Computed values

We ran DFT-HSE06 on Sc2Sb(101) (space group P4/nmm) (11.0 Å thick film) and found that its calculated electronic band gap is 0.00 eV.

We ran DFT-r2SCAN on the (10-10) surface of CaCd2 (space group P63/mmc) (5.1 Å film) and found that its mean nearest-neighbour (NN) spacing is 3.063 Å, its film thickness t from the outermost nuclear positions is 3.969 Å and its shortest interatomic distance is 2.863 Å.

When VCoGe(100) (space group Pnma) (6.0 Å thick film) is calculated with DFT-r2SCAN, the D(E) averaged from about 0.2 eV below to about 0.2 eV above E_F is 0.705 states/eV per atom.

When Rh2Cu2Zn3(0001) (space group R-3m) (12.0 Å thick film) is calculated with DFT-HSE06, the electron work function is 4.58 eV.

We ran DFT-PBEsol on a neutral Al-on-Cu antisite (site 1 of 2) in Cu3AlS4 (space group I-42m) (40-atom cell) and found that its D(E) averaged from about 0.4 eV below to about 0.4 eV above E_F is 0.550 states/eV per atom.

When Sr3Hf3HO8 (space group I4/mcm) (middle pair) is calculated with BEEF-vdW (remark: doubtful), the cell spin magnetic moment is 0.182 Bohr magnetons and the largest single-site spin moment (m_max) is 0.022 Bohr magnetons.

We ran DFT-HSE06 on TiNi3Ge2 (space group P6_3/mmc) and found that its D(E) averaged from about 0.4 eV below to about 0.4 eV above E_F is 0.490 states/eV per atom.

When neutral V_Ag (site 2 of 5) in Ag12InSn3 (space group P4/mmm) (32-atom cell, chemical potentials of the pure elements) is calculated with DFT-r2SCAN (remark: doubtful), the energy of formation is 0.55 eV.

We ran MACE-MPA-0+D3(BJ) (machine-learned potential) on ZnAl4As4Se (space group R3m) and found that its V/N is 22.7 Å3/atom.

We ran DFT-r2SCAN on RbKCa2Sb2 (space group P4mm) and found that its lattice parameter a is 5.369 Å and its c is 8.391 Å.

We ran SOGGA on NiO (space group R-3m) and found that its largest single-site spin moment (m_max) is 1.265 Bohr magnetons. In experiments on it, the ordered moment is 2 μB (rhombohedral, for Ni, neutron diffraction).

We ran PET-MAD-S 1.6 (machine-learned potential) on TiNb2Cu (space group P4mm) (remark: without LO-TO splitting) and found that its maximum zone-center phonon frequency (no LO-TO splitting) is 252 cm^-1.

We ran DFT-PBEsol on ordered PbSnSe0.75Te1.25 (space group Cm) and found that its G_Hill is 28.52 GPa, its modulus of elasticity (Hill average) is 71.18 GPa and its Voigt-Reuss-Hill Poisson ratio ν_VRH is 0.248.

We ran r2SCAN+SOC on Ge substituting for Si (site 2 of 3) in Ca2Pt3PdSi4 (space group C222) (1 in 12) (remark: doubtful: it includes the strain energy of another functional's geometry) and found that its substitution energy is 0.48 eV.

When Te substituting for Ga in wurtzite GaP (space group P63mc) (1 in 18) is calculated with DD-PBE0 (remark: doubtful), the cell spin magnetic moment is 1 Bohr magnetons.

When Sc2PdZn5 (space group P2_1/m) is calculated with DFT-PBEsol, the lattice parameter a is 3.497 Å, the b is 8.983 Å and the c is 8.508 Å.

When TaS2 (space group R-3m) is calculated with r2SCAN-L, the D(E) averaged from about 0.4 eV below to about 0.4 eV above E_F is 0.476 states/eV per atom.

We ran TASK on neutral Se_S (site 1 of 4) in Hf2PtS4Se2 (space group P3m1) (supercell of 36 atoms) and found that its calculated maximum bandgap in the neighbourhood of the Fermi energy is 0.970 eV and its calculated HOMO-LUMO gap is 0.970 eV.

We ran rev-vdW-DF2 on VCr5 (space group Cmmm) and found that its D(E) averaged from about 0.2 eV below to about 0.2 eV above E_F is 0.593 states/eV per atom.

When neutral V_Ga (4-fold site) in In2Ga4N5As (space group P3) (36-atom cell, chemical potentials of the pure elements) is calculated with r2SCAN+D3(BJ), the energy of formation is 7.66 eV.

We ran DFT-PBEsol on MoNiP (space group P-62m) and found that its D(E) averaged from about 0.4 eV below to about 0.4 eV above E_F is 0.658 states/eV per atom.

We ran DFT-HSE06 on Zn_Ge (site 3 of 3) in ordered SrSi0.25Ge0.75 (space group Pmm2) (1-in-12 replacement) and found that its substitution energy is 0.69 eV.

We ran PBEsol+SOC on MoP2 (space group Cmc21) and found that its D(E) averaged from about 0.4 eV below to about 0.4 eV above E_F is 0.189 states/eV per atom.

When Al4NPAs2 (space group I-42m) is calculated with DFT-r2SCAN (remark: doubtful), the direction-averaged hole mass m_h (harmonic mean) is 0.377 m_e.